Calculated properties

When the (001) face of orthorhombic Ni2CoSi6 (No. 71) (film 17.0 angstroms in thickness) is calculated with DFT-PBEsol, the work function φ is 4.8 eV. When the (110) surface of WGeSi (I4mm) (9.2 Å film) is calculated with DFT-PBE (remark: doubtful), the mean density of states in a window of roughly ±0.2 eV centred on EF is 0.562 states/eV per atom. When an aluminum substitutional on cadmium in trigonal Zn2CdO3 (No. 156) (1 out of 4) is calculated with DFT-PBE, the substitutional energy is -4.7 eV. When the (010) face of orthorhombic Ti9Se2 (No. 55) (film 15.3 angstroms in thickness) is calculated with DFT (LDA), the mean density of states in a window of roughly ±0.2 eV centred on EF is 1.283 states/eV per atom.